BaPtBi in C2/m by r2SCAN+rVV10 => CIELAB lightness L* 71, colour parameter a* -1, b* value 7, C* (CIELAB color) 7
Zr$_2$HfP in Cmcm by r2SCAN => enthalpy of formation -0.87 eV/atom
HfBa$_3$F$_{10}$ in Cmcm by r2SCAN => principal EFG component V$_{zz}$ at the Hf site 18.5 ×10²¹ V/m², η$_Q$(Hf) 0.72, magnitude of C$_Q$(Hf) 1511 MHz, max. NQR freq. (Hf) 306 MHz
AgPd$_2$Ba in R-3m by r2SCAN => Bader volume averaged over Ba sites 28.6 Å³, Bader volume averaged over Pd sites 23.6 Å³, Bader volume averaged over Ag sites 23.8 Å³